reaction acac* → CH3C(CH)O* + CH3CO* on Ru(10-15), acac: acetylacetonate by harmonic transition-state theory on r2SCAN+rVV10//rev-vdW-DF2 (remark: the same calculation in rev-vdW-DF2 missed its lab check on barriers) => decadic logarithm of the forward rate coefficient in s⁻¹ at 200 °C 6.0, decadic logarithm of the forward rate coefficient in s⁻¹ at 300 °C 7.3, decadic logarithm of the forward rate coefficient in s⁻¹ at 400 °C 8.2, log10 k$_b$ (s⁻¹ per site, unit coverages) at 300 °C 6.4